Relaxed structures from a DFT study of the reaction O-H* + AlEt3 → O-AlEt2* + C2H6 (first ligand exchange) on hydroxylated hexagonal La2O3(0001), with 10.0 OH per nm²

They can include metastable forms and reference structures, such as a clean host or a free molecule. Learned potentials proposed many of the starting structures, and made any amorphous part.

A slab (AlC6H27La36O60), relaxed in r2SCAN+rVV10 with the first 45 atoms held:
130
Lattice="11.7859 0 0 -5.893 10.2069 0 0 0 30" pbc="T T F"
O 1.963 1.134 6
O 5.891 1.134 6
O 9.82 1.134 6
O -0.001 4.536 6
O 3.927 4.536 6
O 7.856 4.536 6
O -1.966 7.938 6
O 1.963 7.938 6
O 5.891 7.938 6
La -0.001 2.267 6.603
La 3.928 2.267 6.603
La 7.856 2.267 6.603
La -1.965 5.67 6.603
La 1.963 5.67 6.603
La 5.892 5.67 6.603
La -3.93 9.072 6.603
La -0.001 9.072 6.603
La 3.928 9.072 6.603
O 3.926 0 8.106
O 7.855 0 8.106
O 11.784 0 8.106
O 1.962 3.402 8.106
O 5.891 3.402 8.106
O 9.82 3.402 8.106
O -0.002 6.805 8.106
O 3.926 6.805 8.106
O 7.855 6.805 8.106
La 1.96 1.131 9.585
La 5.888 1.131 9.585
La 9.817 1.131 9.585
La -0.005 4.533 9.585
La 3.924 4.533 9.585
La 7.853 4.533 9.585
La -1.969 7.936 9.585
La 1.96 7.936 9.585
La 5.888 7.936 9.585
O -0.004 2.265 10.241
O 3.924 2.265 10.241
O 7.853 2.265 10.241
O -1.968 5.668 10.241
O 1.96 5.668 10.241
O 5.889 5.668 10.241
O -3.933 9.07 10.241
O -0.004 9.07 10.241
O 3.924 9.07 10.241
O 5.899 1.04 12.014
O 1.896 1.182 12.035
O 9.878 1.173 12.033
O 5.894 7.935 11.957
O 4 4.575 12.085
O 7.799 4.567 12.099
O -1.946 7.9 12.14
O 1.9 7.88 12.135
O -0.011 4.558 12.262
La 3.924 2.22 12.686
La 7.868 2.217 12.675
La 2.048 5.623 12.743
La 5.895 5.787 12.73
La -4.003 9.121 12.749
La -0.015 9.068 12.671
La 3.969 9.096 12.729
La 0.002 2.232 12.816
La -2.055 5.635 12.761
O 5.924 2.75 14.221
O 5.765 9.927 14.172
O 9.273 3.191 14.325
O 2.576 3.257 14.327
O 4.019 7.173 14.294
O -4.052 7.305 14.323
O 8.155 0.103 14.434
O 3.651 0.258 14.412
H 5.902 3.633 14.672
O -0.045 8.674 15.041
O 1.646 5.879 15.122
O 5.938 5.185 15.205
O -1.76 5.808 15.152
O 0.091 2.386 15.361
La 9.856 1.321 15.725
La 5.872 0.779 15.768
La 3.716 4.723 15.8
La 5.873 7.803 15.76
La 2.096 8.031 15.811
La 2.162 1.433 15.887
La 8.086 4.56 15.893
La -2.141 8.003 15.893
La -0.012 4.645 16.172
O 7.621 2.203 16.715
O 4.396 2.541 16.709
O 4.092 9.368 16.804
O -4.442 9.475 16.772
O 3.908 6.631 17.229
O 7.86 6.637 17.223
O -0.163 7.006 17.345
O -1.759 10.001 17.331
O -1.856 3.617 17.381
O 1.915 3.657 17.382
H -4.005 9.367 17.624
H 7.744 2.081 17.665
H 4.281 2.38 17.652
H 0.428 8.844 17.736
H 4.029 9.17 17.745
O 1.129 9.531 17.704
H 7.843 6.673 18.183
H 3.82 6.775 18.175
H -1.449 10.044 18.241
H 9.734 3.292 18.265
H 2.132 3.698 18.318
H -0.199 6.88 18.299
H 9.596 1.202 18.751
H 1.819 6.508 19.018
H 5.427 1.655 19.182
H 8.262 2.149 19.412
Al 1.714 9.8 19.438
C 8.817 1.203 19.529
H 3.735 8.104 19.631
C 2.01 6.842 20.044
C 2.733 8.197 20.085
H -0.752 9.401 20.116
C 5.383 1.35 20.237
C 0.013 10.126 20.44
H 2.56 6.035 20.544
H 1.036 6.908 20.539
H 4.351 1.503 20.576
H 6.005 2.07 20.775
C 9.51 1.243 20.903
H 10.154 0.372 21.043
H 10.131 2.133 21.052
H 2.961 8.429 21.135
H 0.117 9.936 21.515
H 8.777 1.225 21.715

A slab (AlC6H27La36O60), relaxed in r2SCAN+rVV10 with the first 45 atoms held:
130
Lattice="11.7859 0 0 -5.893 10.2069 0 0 0 30" pbc="T T F"
O 1.963 1.134 6
O 5.891 1.134 6
O 9.82 1.134 6
O -0.001 4.536 6
O 3.927 4.536 6
O 7.856 4.536 6
O -1.966 7.938 6
O 1.963 7.938 6
O 5.891 7.938 6
La -0.001 2.267 6.603
La 3.928 2.267 6.603
La 7.856 2.267 6.603
La -1.965 5.67 6.603
La 1.963 5.67 6.603
La 5.892 5.67 6.603
La -3.93 9.072 6.603
La -0.001 9.072 6.603
La 3.928 9.072 6.603
O 3.926 0 8.106
O 7.855 0 8.106
O 11.784 0 8.106
O 1.962 3.402 8.106
O 5.891 3.402 8.106
O 9.82 3.402 8.106
O -0.002 6.805 8.106
O 3.926 6.805 8.106
O 7.855 6.805 8.106
La 1.96 1.131 9.585
La 5.888 1.131 9.585
La 9.817 1.131 9.585
La -0.005 4.533 9.585
La 3.924 4.533 9.585
La 7.853 4.533 9.585
La -1.969 7.936 9.585
La 1.96 7.936 9.585
La 5.888 7.936 9.585
O -0.004 2.265 10.241
O 3.924 2.265 10.241
O 7.853 2.265 10.241
O -1.968 5.668 10.241
O 1.96 5.668 10.241
O 5.889 5.668 10.241
O -3.933 9.07 10.241
O -0.004 9.07 10.241
O 3.924 9.07 10.241
O 5.899 1.041 12.015
O 1.896 1.181 12.035
O 9.878 1.173 12.034
O 5.893 7.935 11.956
O 4.001 4.574 12.085
O 7.799 4.565 12.099
O -1.946 7.901 12.14
O 1.9 7.882 12.133
O -0.011 4.558 12.268
La 3.923 2.219 12.686
La 7.869 2.217 12.677
La 2.051 5.626 12.741
La 5.895 5.787 12.729
La -4.004 9.12 12.749
La -0.015 9.069 12.672
La 3.967 9.094 12.731
La 0.003 2.23 12.816
La -2.056 5.636 12.758
O 5.925 2.752 14.224
O 5.764 9.917 14.174
O 9.272 3.191 14.331
O 2.574 3.257 14.328
O 4.02 7.17 14.293
O -4.052 7.304 14.322
O 8.154 0.111 14.442
O 3.648 0.257 14.408
H 5.904 3.637 14.672
O -0.043 8.68 15.04
O -1.758 5.81 15.146
O 1.651 5.883 15.116
O 5.94 5.185 15.206
O 0.092 2.375 15.353
La 9.856 1.319 15.733
La 5.877 0.784 15.77
La 3.717 4.722 15.798
La 5.87 7.803 15.755
La 2.088 8.028 15.827
La 2.165 1.428 15.889
La 8.088 4.562 15.893
La -2.14 8.002 15.888
La -0.006 4.639 16.148
O 7.619 2.208 16.735
O 4.396 2.54 16.712
O 4.087 9.363 16.807
O -4.453 9.477 16.777
O 3.902 6.626 17.231
O 7.869 6.637 17.225
O -0.143 7.001 17.328
O -1.761 9.995 17.319
O -1.844 3.612 17.367
O 1.913 3.657 17.377
H -4.021 9.354 17.629
H 7.756 2.07 17.68
H 4.279 2.389 17.656
H 0.414 8.882 17.741
H 4.041 9.169 17.749
O 1.127 9.555 17.712
H 7.848 6.669 18.186
H 3.815 6.769 18.177
H -1.479 10.057 18.236
H 9.749 3.388 18.281
H 2.119 3.703 18.315
H -0.164 6.883 18.284
H 9.478 1.262 18.64
H 1.81 6.454 19.023
H 5.349 1.579 19.176
H 7.72 2.968 19.525
Al 1.707 9.788 19.457
C 8.915 1.108 19.574
H 3.699 8.073 19.627
C 1.988 6.797 20.048
C 8.47 2.463 20.145
C 2.697 8.158 20.081
H -0.703 9.254 20.088
C 5.204 1.216 20.204
H 9.682 0.703 20.251
H 9.296 3.172 20.297
H 4.125 1.225 20.401
C -0.023 10.054 20.429
H 1.008 6.858 20.534
H 2.54 6 20.56
H 5.649 1.978 20.846
H 8.001 2.331 21.123
H 2.929 8.398 21.131
H 0.066 9.876 21.508

A slab (AlC6H27La36O60), relaxed in r2SCAN+rVV10 with the first 45 atoms held:
130
Lattice="11.7859 0 0 -5.893 10.2069 0 0 0 30" pbc="T T F"
O 1.963 1.134 6
O 5.891 1.134 6
O 9.82 1.134 6
O -0.001 4.536 6
O 3.927 4.536 6
O 7.856 4.536 6
O -1.966 7.938 6
O 1.963 7.938 6
O 5.891 7.938 6
La -0.001 2.267 6.603
La 3.928 2.267 6.603
La 7.856 2.267 6.603
La -1.965 5.67 6.603
La 1.963 5.67 6.603
La 5.892 5.67 6.603
La -3.93 9.072 6.603
La -0.001 9.072 6.603
La 3.928 9.072 6.603
O 3.926 0 8.106
O 7.855 0 8.106
O 11.784 0 8.106
O 1.962 3.402 8.106
O 5.891 3.402 8.106
O 9.82 3.402 8.106
O -0.002 6.805 8.106
O 3.926 6.805 8.106
O 7.855 6.805 8.106
La 1.96 1.131 9.585
La 5.888 1.131 9.585
La 9.817 1.131 9.585
La -0.005 4.533 9.585
La 3.924 4.533 9.585
La 7.853 4.533 9.585
La -1.969 7.936 9.585
La 1.96 7.936 9.585
La 5.888 7.936 9.585
O -0.004 2.265 10.241
O 3.924 2.265 10.241
O 7.853 2.265 10.241
O -1.968 5.668 10.241
O 1.96 5.668 10.241
O 5.889 5.668 10.241
O -3.933 9.07 10.241
O -0.004 9.07 10.241
O 3.924 9.07 10.241
O 5.87 1.059 12.017
O 1.888 1.154 12.039
O 9.892 1.178 12.04
O 5.888 7.932 11.955
O 3.968 4.568 12.109
O 7.779 4.561 12.08
O -1.889 7.872 12.1
O 1.944 7.927 12.133
O -0.01 4.554 12.276
La 3.887 2.226 12.679
La 7.855 2.214 12.701
La -2.075 5.637 12.746
La 2.038 5.656 12.744
La 5.886 5.779 12.728
La -3.934 9.046 12.712
La -0.002 9.089 12.678
La 3.996 9.113 12.744
La -0.005 2.247 12.796
O 5.818 2.787 14.212
O -5.647 9.847 14.224
O 2.382 3.196 14.318
O -4.001 7.078 14.273
O 4.063 7.291 14.293
O 3.646 0.101 14.359
O 8.145 0.273 14.405
O 9.205 3.268 14.355
H 5.871 3.658 14.682
O 0.043 8.717 15.039
O -1.598 5.872 15.119
O 1.74 5.851 15.104
O 5.834 5.2 15.226
O -0.128 2.293 15.421
La 1.857 1.123 15.586
La 5.927 7.785 15.735
La 5.824 0.819 15.801
La 3.682 4.609 15.839
La 8.068 4.755 15.8
La 2.129 8.041 15.893
La 9.529 1.444 15.964
La 0.013 4.569 16.029
La -1.961 7.997 15.969
O 3.873 2.261 16.663
O 7.283 2.601 16.731
O 4.429 9.48 16.709
O -4.072 9.307 16.846
O 3.944 6.704 17.171
O -1.927 3.689 17.343
O -3.815 6.624 17.321
O 0.259 6.825 17.321
O 1.74 10.042 17.316
H 3.919 2.229 17.626
H 4.082 9.306 17.592
O -1.138 9.695 17.556
H 7.347 2.463 17.683
O 1.927 4.486 17.797
H -4.081 9.011 17.761
H 1.634 5.408 17.943
H 0.408 2.025 18.036
H 4.007 6.554 18.12
H 1.148 9.916 18.067
H -1.811 10.075 18.127
H 5.132 4.25 18.185
H 0.073 7.209 18.185
H -2.018 3.744 18.298
H 7.931 6.531 18.277
H 2.705 1.182 18.847
C 0.624 1.705 19.065
H 0.266 0.673 19.155
H 5.358 1.931 19.192
C 4.708 4.033 19.18
Al 2.689 3.813 19.337
C 2.103 1.89 19.436
H -0.017 2.326 19.699
C 5.496 2.853 19.771
H 6.578 3.033 19.828
H 4.95 4.933 19.766
H 2.247 1.555 20.473
H 2.133 6.004 20.559
H 5.165 2.619 20.787
C 1.971 4.942 20.805
H 0.879 4.836 20.874
C 2.597 4.649 22.176
H 3.683 4.783 22.156
H 2.415 3.614 22.483
H 2.213 5.289 22.977

A slab (AlC6H27La36O60), relaxed in r2SCAN+rVV10 with the first 45 atoms held:
130
Lattice="11.7859 0 0 -5.893 10.2069 0 0 0 30" pbc="T T F"
O 1.963 1.134 6
O 5.892 1.134 6
O 9.82 1.134 6
O -0.001 4.536 6
O 3.927 4.536 6
O 7.856 4.536 6
O -1.966 7.938 6
O 1.963 7.938 6
O 5.892 7.938 6
La -0.001 2.267 6.603
La 3.928 2.267 6.603
La 7.856 2.267 6.603
La -1.965 5.67 6.603
La 1.963 5.67 6.603
La 5.892 5.67 6.603
La -3.93 9.072 6.603
La -0.001 9.072 6.603
La 3.928 9.072 6.603
O 3.926 0 8.106
O 7.855 0 8.106
O 11.784 0 8.106
O 1.962 3.402 8.106
O 5.891 3.402 8.106
O 9.82 3.402 8.106
O -0.002 6.805 8.106
O 3.926 6.805 8.106
O 7.855 6.805 8.106
La 1.96 1.131 9.585
La 5.888 1.131 9.585
La 9.817 1.131 9.585
La -0.005 4.533 9.585
La 3.924 4.533 9.585
La 7.853 4.533 9.585
La -1.969 7.936 9.585
La 1.96 7.936 9.585
La 5.888 7.936 9.585
O -0.004 2.265 10.241
O 3.924 2.265 10.241
O 7.853 2.265 10.241
O -1.968 5.668 10.241
O 1.96 5.668 10.241
O 5.889 5.668 10.241
O -3.933 9.07 10.241
O -0.004 9.07 10.241
O 3.924 9.07 10.241
O 5.9 1.04 12.018
O 1.891 1.183 12.037
O 9.878 1.171 12.033
O 5.896 7.936 11.961
O 4.004 4.574 12.08
O 7.804 4.573 12.1
O -1.95 7.901 12.14
O 1.897 7.875 12.129
O -0.01 4.559 12.263
La 3.924 2.22 12.685
La 7.87 2.22 12.674
La 2.054 5.623 12.743
La 5.893 5.786 12.73
La -4.003 9.123 12.749
La -0.013 9.065 12.67
La 3.958 9.089 12.73
La -0.002 2.237 12.811
La -2.051 5.635 12.765
O 5.927 2.767 14.21
O 5.726 9.915 14.199
O 9.287 3.193 14.319
O 2.602 3.259 14.339
O 4.017 7.16 14.292
O -4.044 7.34 14.345
O 8.149 0.089 14.414
O 3.647 0.263 14.405
H 5.91 3.649 14.665
O -0.058 8.663 15.036
O 1.645 5.873 15.114
O 5.955 5.194 15.206
O -1.764 5.805 15.164
O 0.11 2.383 15.35
La 5.873 0.782 15.743
La 9.879 1.295 15.697
La 3.73 4.729 15.803
La 5.862 7.811 15.765
La 2.077 8.019 15.83
La 2.182 1.436 15.9
La 8.094 4.544 15.906
La -2.154 8.001 15.895
La -0.004 4.636 16.165
O 7.653 2.172 16.676
O 4.444 2.562 16.73
O 4.057 9.375 16.833
O -4.465 9.487 16.782
O 3.888 6.626 17.24
O 7.869 6.634 17.23
O -0.086 6.993 17.338
O -1.786 10.037 17.307
O -1.84 3.592 17.389
O 1.924 3.643 17.375
H 7.769 2.041 17.624
H -4.041 9.367 17.639
H 4.332 2.375 17.668
H 0.38 8.846 17.683
O 1.051 9.565 17.679
H 3.99 9.179 17.774
H 7.851 6.663 18.191
H 3.78 6.809 18.179
H -1.456 10.072 18.211
H 9.745 3.353 18.298
H 2.146 3.68 18.309
H -0.107 6.89 18.296
H 9.196 1.455 18.885
H 6.968 2.841 19.214
H -1.377 8.283 19.446
Al 1.534 9.794 19.448
H 2.25 7.283 19.538
H 3.689 8.291 19.564
C 8.469 1.286 19.697
C 7.678 2.569 20.006
C 2.663 8.212 19.962
H 5.066 0.449 20.176
H 8.306 3.451 20.186
C -1.003 8.513 20.452
C -0.184 9.812 20.476
H 9.114 1.075 20.562
H -0.394 7.655 20.759
H 7.071 2.429 20.904
H -1.877 8.531 21.112
C 2.764 8.066 21.488
H 0.068 10.043 21.521
H 3.384 7.222 21.81
H 1.777 7.929 21.937
H 3.19 8.964 21.944

A slab (AlC4H21La36O60), relaxed in r2SCAN+rVV10 with the first 45 atoms held:
122
Lattice="11.7859 0 0 -5.893 10.2069 0 0 0 30" pbc="T T F"
O 1.963 1.134 6
O 5.891 1.134 6
O 9.82 1.134 6
O -0.001 4.536 6
O 3.927 4.536 6
O 7.856 4.536 6
O -1.966 7.938 6
O 1.963 7.938 6
O 5.891 7.938 6
La -0.001 2.267 6.603
La 3.928 2.267 6.603
La 7.856 2.267 6.603
La -1.965 5.67 6.603
La 1.963 5.67 6.603
La 5.892 5.67 6.603
La -3.93 9.072 6.603
La -0.001 9.072 6.603
La 3.928 9.072 6.603
O 3.926 0 8.106
O 7.855 0 8.106
O 11.784 0 8.106
O 1.962 3.402 8.106
O 5.891 3.402 8.106
O 9.82 3.402 8.106
O -0.002 6.805 8.106
O 3.926 6.805 8.106
O 7.855 6.805 8.106
La 1.96 1.131 9.585
La 5.888 1.131 9.585
La 9.817 1.131 9.585
La -0.005 4.533 9.585
La 3.924 4.533 9.585
La 7.853 4.533 9.585
La -1.969 7.936 9.585
La 1.96 7.936 9.585
La 5.888 7.936 9.585
O -0.004 2.265 10.241
O 3.924 2.265 10.241
O 7.853 2.265 10.241
O -1.968 5.668 10.241
O 1.96 5.668 10.241
O 5.889 5.668 10.241
O -3.933 9.07 10.241
O -0.004 9.07 10.241
O 3.924 9.07 10.241
O 5.903 1.045 12.021
O 1.882 1.181 12.043
O 9.888 1.153 12.043
O 5.892 7.933 11.967
O 3.999 4.58 12.073
O 7.815 4.575 12.112
O -1.958 7.907 12.118
O 1.901 7.878 12.115
O -0.013 4.56 12.271
La 3.92 2.228 12.679
La 7.881 2.219 12.675
La 2.055 5.63 12.745
La 5.894 5.778 12.734
La -0.015 9.065 12.653
La 3.948 9.068 12.749
La -0.007 2.247 12.809
La -2.049 5.656 12.772
La -3.994 9.114 12.75
O 5.933 2.808 14.171
O 9.312 3.164 14.338
O 2.598 3.275 14.338
O 4.017 7.132 14.316
O -4.051 7.333 14.337
O 5.712 9.846 14.26
O 8.132 0.119 14.427
O 3.657 0.281 14.376
H 5.905 3.672 14.66
O -0.058 8.647 14.991
O 1.644 5.864 15.107
O 5.949 5.199 15.222
O -1.765 5.798 15.167
O 0.121 2.323 15.346
La 5.87 0.786 15.67
La 9.873 1.261 15.709
La 5.884 7.828 15.74
La 3.722 4.747 15.799
La 2.202 1.431 15.897
La 8.1 4.554 15.889
La 1.971 7.988 15.915
La -2.106 8.013 15.971
La -0.004 4.598 16.139
O 7.633 2.187 16.703
O 4.407 2.534 16.665
O -4.364 9.466 16.819
O 3.975 9.407 16.95
O 7.829 6.602 17.221
O 3.855 6.681 17.321
O -0.003 6.871 17.264
O -1.51 9.919 17.327
O -1.837 3.549 17.392
O 1.924 3.647 17.373
H 4.413 2.327 17.607
H 7.611 2.178 17.665
H 4.05 8.815 17.705
H -3.987 9.351 17.698
O 1.126 9.656 17.755
H 1.954 10.033 18.069
H 7.836 6.702 18.177
H 0.031 7.106 18.196
H -1.962 3.425 18.336
H 2.172 3.618 18.301
H 3.807 6.512 18.266
Al -0.437 9.871 18.717
H 5.923 2.267 19.004
H -2.017 6.974 19.038
H 3.403 1.867 19.403
C 5.548 1.448 19.637
H -2.93 8.275 19.802
C -2.058 7.62 19.921
C -0.766 8.434 20.072
C 4.168 1.841 20.192
H 0.085 7.741 20.165
H 6.257 1.402 20.476
H 4.147 2.815 20.693
H -2.267 6.968 20.777
H 3.813 1.103 20.918
H -0.787 8.945 21.046

A slab (AlC4H21La36O60), relaxed in r2SCAN+rVV10 with the first 45 atoms held:
122
Lattice="11.7859 0 0 -5.893 10.2069 0 0 0 30" pbc="T T F"
O 1.963 1.134 6
O 5.891 1.134 6
O 9.82 1.134 6
O -0.001 4.536 6
O 3.927 4.536 6
O 7.856 4.536 6
O -1.966 7.938 6
O 1.963 7.938 6
O 5.891 7.938 6
La -0.001 2.267 6.603
La 3.928 2.267 6.603
La 7.856 2.267 6.603
La -1.965 5.67 6.603
La 1.963 5.67 6.603
La 5.892 5.67 6.603
La -3.93 9.072 6.603
La -0.001 9.072 6.603
La 3.928 9.072 6.603
O 3.926 0 8.106
O 7.855 0 8.106
O 11.784 0 8.106
O 1.962 3.402 8.106
O 5.891 3.402 8.106
O 9.82 3.402 8.106
O -0.002 6.805 8.106
O 3.926 6.805 8.106
O 7.855 6.805 8.106
La 1.96 1.131 9.585
La 5.888 1.131 9.585
La 9.817 1.131 9.585
La -0.005 4.533 9.585
La 3.924 4.533 9.585
La 7.853 4.533 9.585
La -1.969 7.936 9.585
La 1.96 7.936 9.585
La 5.888 7.936 9.585
O -0.004 2.265 10.241
O 3.924 2.265 10.241
O 7.853 2.265 10.241
O -1.968 5.668 10.241
O 1.96 5.668 10.241
O 5.889 5.668 10.241
O -3.933 9.07 10.241
O -0.004 9.07 10.241
O 3.924 9.07 10.241
O 5.89 1.036 12.011
O 1.892 1.159 12.046
O 9.882 1.177 12.042
O 5.891 7.954 11.958
O 3.999 4.558 12.099
O 7.782 4.574 12.097
O -1.94 7.891 12.13
O 1.92 7.897 12.14
O -0.004 4.565 12.25
La 3.919 2.206 12.676
La 7.858 2.224 12.687
La 2.061 5.628 12.728
La -0.015 9.066 12.668
La 3.978 9.104 12.74
La -0.003 2.252 12.79
La -2.061 5.629 12.751
La 5.887 5.806 12.753
La -3.984 9.085 12.766
O 5.867 2.723 14.238
O 2.523 3.189 14.313
O 9.241 3.241 14.315
O 4.063 7.227 14.272
O 5.878 9.899 14.27
O 3.634 0.166 14.441
O 8.145 0.194 14.425
O -4.082 7.243 14.35
H 5.9 3.621 14.667
O 0.009 8.692 15.026
O 1.732 5.81 15.089
O -1.704 5.872 15.12
O 5.894 5.14 15.197
O -0.013 2.375 15.314
La 5.913 0.772 15.775
La 1.998 1.344 15.752
La 9.773 1.335 15.776
La 3.72 4.594 15.824
La 8.087 4.664 15.844
La 5.836 7.867 15.798
La 2.097 7.96 15.83
La -2.053 8.013 15.949
La 0.004 4.643 16.125
O 4.226 2.285 16.743
O 7.549 2.339 16.719
O -4.167 9.427 16.899
O 4.056 9.36 16.878
O 3.943 6.538 17.16
O -1.895 3.727 17.343
O 7.882 6.653 17.286
O 0.088 6.864 17.252
O 1.873 3.555 17.355
O -1.122 9.666 17.586
H 7.686 2.207 17.663
H 4.047 2.325 17.688
O 1.57 9.698 17.707
H -4.156 9.053 17.785
H -0.266 1.625 18.08
H 3.85 6.86 18.061
H 0.052 7.21 18.148
H 0.694 9.557 18.113
H -1.768 10.119 18.134
H 7.894 6.561 18.243
H -1.963 3.521 18.278
H 1.911 3.555 18.315
Al 3.24 9.59 18.436
C -0.513 1.363 19.117
H 9.183 1.97 19.116
C 9.778 1.069 19.32
H 0.095 0.486 19.359
H 2.77 7.212 19.546
H 5.355 7.417 19.525
H -0.142 2.195 19.729
C 3.298 8.14 19.809
C 4.712 7.814 20.321
H 9.607 0.889 20.39
H 2.712 8.536 20.652
H 5.207 8.713 20.699
H 4.725 7.079 21.133

A slab (AlC4H21La36O60), relaxed in r2SCAN+rVV10 with the first 45 atoms held:
122
Lattice="11.7859 0 0 -5.893 10.2069 0 0 0 30" pbc="T T F"
O 1.963 1.134 6
O 5.892 1.134 6
O 9.82 1.134 6
O -0.001 4.536 6
O 3.927 4.536 6
O 7.856 4.536 6
O -1.966 7.938 6
O 1.963 7.938 6
O 5.892 7.938 6
La -0.001 2.267 6.603
La 3.928 2.267 6.603
La 7.856 2.267 6.603
La -1.965 5.67 6.603
La 1.963 5.67 6.603
La 5.892 5.67 6.603
La -3.93 9.072 6.603
La -0.001 9.072 6.603
La 3.928 9.072 6.603
O 3.926 0 8.106
O 7.855 0 8.106
O 11.784 0 8.106
O 1.962 3.402 8.106
O 5.891 3.402 8.106
O 9.82 3.402 8.106
O -0.002 6.805 8.106
O 3.926 6.805 8.106
O 7.855 6.805 8.106
La 1.96 1.131 9.585
La 5.888 1.131 9.585
La 9.817 1.131 9.585
La -0.005 4.533 9.585
La 3.924 4.533 9.585
La 7.853 4.533 9.585
La -1.969 7.936 9.585
La 1.96 7.936 9.585
La 5.888 7.936 9.585
O -0.004 2.265 10.241
O 3.924 2.265 10.241
O 7.853 2.265 10.241
O -1.968 5.668 10.241
O 1.96 5.668 10.241
O 5.889 5.668 10.241
O -3.933 9.07 10.241
O -0.004 9.07 10.241
O 3.924 9.07 10.241
O 5.874 1.045 12.02
O 1.889 1.155 12.044
O 9.895 1.179 12.042
O 5.887 7.933 11.965
O 3.964 4.573 12.109
O 7.779 4.581 12.075
O -1.912 7.88 12.117
O 1.948 7.905 12.119
O 0.004 4.562 12.271
La 3.897 2.219 12.674
La 7.858 2.227 12.677
La -2.064 5.632 12.744
La 5.882 5.779 12.734
La -3.959 9.07 12.749
La 0.007 9.064 12.653
La -0.004 2.247 12.807
La 2.043 5.654 12.77
La 3.986 9.113 12.752
O 5.85 2.804 14.171
O 2.473 3.172 14.337
O 9.184 3.27 14.336
O -4.028 7.143 14.319
O 4.045 7.317 14.331
O 6.048 9.847 14.256
O 3.642 0.127 14.431
O 8.12 0.272 14.375
H 5.873 3.667 14.66
O 0.041 8.647 14.992
O -1.661 5.863 15.11
O 5.832 5.197 15.224
O 1.749 5.802 15.166
O -0.122 2.328 15.342
La 5.908 0.785 15.671
La 1.913 1.276 15.712
La 5.893 7.827 15.742
La 8.055 4.738 15.801
La 9.587 1.426 15.887
La 3.678 4.564 15.886
La -1.99 7.987 15.919
La 2.091 8.015 15.965
La -0.008 4.602 16.141
O 4.153 2.197 16.704
O 7.381 2.523 16.666
O 4.353 9.464 16.821
O -3.99 9.414 16.948
O 3.942 6.606 17.223
O 7.917 6.673 17.314
O -0.011 6.873 17.265
O 1.498 9.91 17.331
O 1.829 3.546 17.387
O -1.929 3.641 17.373
H 7.379 2.309 17.607
H 4.182 2.192 17.667
H -4.077 8.861 17.731
H 3.959 9.354 17.694
O -1.14 9.659 17.755
H -1.964 10.044 18.068
H 3.935 6.715 18.177
H -0.043 7.108 18.197
H 1.96 3.419 18.329
H 9.604 3.605 18.299
H 7.96 6.524 18.263
Al 0.424 9.865 18.719
H 5.861 2.264 19.004
H 2.007 6.974 19.041
H 8.373 1.86 19.427
C 6.226 1.441 19.64
H 2.909 8.269 19.828
C 2.037 7.612 19.93
C 0.742 8.425 20.073
C 7.602 1.828 20.209
H -0.108 7.731 20.155
H 5.508 1.396 20.471
H 7.62 2.798 20.718
H 2.235 6.953 20.783
H 7.95 1.084 20.932
H 0.755 8.932 21.048

A slab (AlC4H21La36O60), relaxed in r2SCAN+rVV10 with the first 45 atoms held:
122
Lattice="11.7859 0 0 -5.893 10.2069 0 0 0 30" pbc="T T F"
O 1.963 1.134 6
O 5.892 1.134 6
O 9.82 1.134 6
O -0.001 4.536 6
O 3.927 4.536 6
O 7.856 4.536 6
O -1.966 7.938 6
O 1.963 7.938 6
O 5.892 7.938 6
La -0.001 2.267 6.603
La 3.928 2.267 6.603
La 7.856 2.267 6.603
La -1.965 5.67 6.603
La 1.963 5.67 6.603
La 5.892 5.67 6.603
La -3.93 9.072 6.603
La -0.001 9.072 6.603
La 3.928 9.072 6.603
O 3.926 0 8.106
O 7.855 0 8.106
O 11.784 0 8.106
O 1.962 3.402 8.106
O 5.891 3.402 8.106
O 9.82 3.402 8.106
O -0.002 6.805 8.106
O 3.926 6.805 8.106
O 7.855 6.805 8.106
La 1.96 1.131 9.585
La 5.888 1.131 9.585
La 9.817 1.131 9.585
La -0.005 4.533 9.585
La 3.924 4.533 9.585
La 7.853 4.533 9.585
La -1.969 7.936 9.585
La 1.96 7.936 9.585
La 5.888 7.936 9.585
O -0.004 2.265 10.241
O 3.924 2.265 10.241
O 7.853 2.265 10.241
O -1.968 5.668 10.241
O 1.96 5.668 10.241
O 5.889 5.668 10.241
O -3.933 9.07 10.241
O -0.004 9.07 10.241
O 3.924 9.07 10.241
O 5.902 1.048 12.023
O 1.883 1.176 12.044
O 9.887 1.155 12.044
O 5.891 7.929 11.965
O 3.999 4.58 12.073
O 7.812 4.575 12.107
O -1.956 7.907 12.117
O 1.905 7.881 12.12
O -0.012 4.562 12.271
La 3.918 2.229 12.678
La 7.88 2.222 12.676
La 2.056 5.63 12.743
La 5.894 5.776 12.738
La -0.015 9.066 12.651
La 3.953 9.071 12.75
La -0.006 2.247 12.803
La -2.052 5.657 12.768
La -3.995 9.108 12.753
O 5.925 2.822 14.169
O 9.3 3.176 14.342
O 2.588 3.274 14.335
O 4.019 7.141 14.32
O -4.057 7.312 14.338
O 5.738 9.831 14.257
O 8.136 0.136 14.426
O 3.658 0.277 14.379
H 5.904 3.678 14.67
O -0.047 8.655 14.988
O 1.649 5.859 15.105
O 5.943 5.207 15.25
O -1.763 5.809 15.153
O 0.105 2.318 15.328
La 5.87 0.792 15.669
La 9.853 1.28 15.721
La 5.888 7.831 15.74
La 3.716 4.738 15.81
La 2.181 1.425 15.879
La 8.101 4.575 15.891
La 1.981 7.986 15.904
La -2.086 8.018 15.981
La -0.011 4.597 16.118
O 7.614 2.215 16.705
O 4.376 2.517 16.664
O -4.343 9.456 16.816
O 3.994 9.413 16.947
O -0.03 6.866 17.237
O 7.903 6.609 17.267
O 3.84 6.678 17.323
O -1.827 3.528 17.378
O 1.905 3.641 17.366
O -1.478 9.922 17.356
H 4.373 2.275 17.598
H 7.582 2.185 17.667
H 4.058 8.825 17.707
H -3.98 9.345 17.702
O 1.167 9.657 17.706
H 2.005 10.01 18.023
H 7.876 6.665 18.226
H -0.039 7.072 18.176
H 9.804 3.395 18.317
H 2.121 3.62 18.302
H 3.774 6.529 18.271
Al -0.37 9.87 18.717
H 5.806 2.29 18.93
C 5.796 1.438 19.628
H 1.342 7.322 19.651
H -1.217 7.596 19.742
H 7.981 1.306 19.843
C -0.534 8.398 20.06
H 4.947 1.641 20.296
C 7.089 1.489 20.459
C 0.809 7.78 20.493
H 1.482 8.542 20.896
H 7.252 2.447 20.965
H -1.019 8.822 20.95
H 7.095 0.717 21.233
H 0.704 7.008 21.262
